Simulation summary

[GGA-PBEsol] ScZrRuCo [#99], +1.2% equibiaxial strain in (100) (remark: without LO-TO splitting): highest zone-center phonon frequency = 297 cm-1
[HSE] KLiCu2Br4 [I222], -1% uniaxial strain along [010] (remark: without LO-TO splitting): highest zone-center phonon frequency = 299 cm-1
[DFT-LDA] SnGeSeTe [#11], under uniaxial strain of +1% in the [010] direction (remark: without LO-TO splitting): highest zone-center phonon frequency = 200 cm-1
[GGA-PBEsol] AuGeAs₂ [#12] (remark: without LO-TO splitting): highest zone-center phonon frequency = 226 cm-1
[rVV10] Al4Se3S3 [Cm] (remark: without LO-TO splitting): highest zone-center phonon frequency = 481 cm-1
[GGA-PBEsol] TaPdS₂ [#166] (remark: without LO-TO splitting): highest zone-center phonon frequency = 458 cm-1
[r²SCAN] Ca₂InCuP₂ [#187] (remark: without LO-TO splitting): highest zone-center phonon frequency = 352 cm-1
[GGA-PBEsol] MgHfN₂ [#141] (remark: without LO-TO splitting): highest zone-center phonon frequency = 559 cm-1